According to PBEsol on HSE06 geometries, Be on Ga's site next to interstitial F in wurtzite GaN (P63mc) (charge -1, spin 1/2, about Cs symmetry, nucleus: Ga with 4 N at 1.87 to 1.96 Å, 1.87 Å from the atom with the most spin) has a quadrupole coupling eQVzz/h of ⁶⁹Ga of 20.0 MHz and a net spin on the atom (in its Voronoi cell) of -0.002 electrons.